DFT results

DFT-PBEsol run on PtPdSi (I4̄m2, tetragonal), neutral silicon on the platinum site, referenced to the elemental phases, 24 atoms per supercell, biaxial ε∥ = +3% in (001) finished: formation energy E_f = 2.00 eV